Computed values

When tetragonal AgRb2SbCl6 (I4/m, No. 87) is calculated with HSE06, the calculated Eg (direct) is 3.40 eV.

We ran HSE06 on cubic KNa3Cl4 (potassium sodium chloride) (Pm-3m, No. 221) and found that its calculated Eg (direct) is 6.29 eV.

When Na2HgGeO4 (I-4) is calculated with HSE06, the calculated Eg (direct) is 3.06 eV.

We ran r2SCAN on trigonal AgLi2Br2Cl (P-3m1, No. 164) and found that its calculated Eg (direct) is 3.47 eV.

When trigonal Ge3SbTe4I (P3m1, No. 156) is calculated with r2SCAN+rVV10, the calculated Eg (direct) is 0.26 eV.

When rhombohedral TaReO6 (tantalum rhenium oxide) (R3, No. 146) is calculated with PBEsol, the calculated Eg (direct) is 1.17 eV.

When monoclinic LaBiTa2O8 (lanthanum bismuth tantalum oxide) (C2, No. 5) is calculated with HSE06, the calculated Eg (direct) is 4.87 eV.

We ran rev-vdW-DF2 on orthorhombic germanium dichloride (Pnma, No. 62) and found that its calculated Eg (direct) is 2.94 eV.

We ran HSE06 on monoclinic CuCsTeO3 (C2/m, No. 12) and found that its calculated Eg (direct) is 3.89 eV.

We ran HSE06 on tetragonal bismuth arsenate (I41/amd, No. 141) and found that its calculated Eg (direct) is 4.81 eV.

We ran HSE06 on Rb2MnCl4 (I4/mmm) and found that its calculated Eg (direct) is 5.59 eV.

We ran HSE06 on CdSb (Pbca) and found that its calculated Eg (direct) is 0.81 eV.

We ran r2SCANh on trigonal RhLiSeS (P-3m1, No. 164) and found that its calculated Eg (direct) is 1.81 eV and its crystal density is 5.46 g cm⁻³.

We ran HSE06 on monoclinic Cs2PoSeS (C2/m, No. 12) and found that its calculated Eg (direct) is 1.23 eV and its calculated Eg (with SOC) is 1.53 eV.

We ran HSE06 on tetragonal CeLa2O4Se (P4/mmm, No. 123) and found that its calculated Eg (direct) is 2.20 eV.

We ran HSE06 on orthorhombic CsScHf2O6 (cesium scandium hafnium oxide) (Imm2, No. 44) and found that its calculated Eg (direct) is 6.23 eV.

When monoclinic Zn2Se3O7 (Cm, No. 8) is calculated with HSE06, the calculated Eg (direct) is 3.75 eV.

When monoclinic SnSeS (P21/m, No. 11) is calculated with HSE06, the calculated Eg (direct) is 1.69 eV.

When In3AsSe3 (P3m1) is calculated with HSE06+D3, the calculated Eg (direct) is 0.98 eV, the crystal density is 5.87 g cm⁻³ and the decomposition energy (negative if stable) is 16 meV/atom.

We ran HSE06 on monoclinic RbPtBr3 (rubidium platinum bromide) (C2/m, No. 12) and found that its calculated Eg (direct) is 2.84 eV.

When rhombohedral Bi2PbPo4 (R-3m, No. 166) is calculated with HSE06, the calculated Eg (direct) is 0.25 eV.

When trigonal YbCd2P2 (ytterbium cadmium phosphide) (P-3m1, No. 164) is calculated with HSE06, the calculated Eg (direct) is 1.06 eV.

When monoclinic GaAlS3 (gallium aluminum sulfide) (Cc, No. 9) is calculated with HSE06, the calculated Eg (direct) is 3.46 eV.

We ran HSE06 on tetragonal AlSr2SbO6 (I4/m, No. 87) and found that its calculated Eg (direct) is 4.28 eV, its crystal density is 5.97 g cm⁻³ and its decomposition energy (negative if stable) is -3 meV/atom.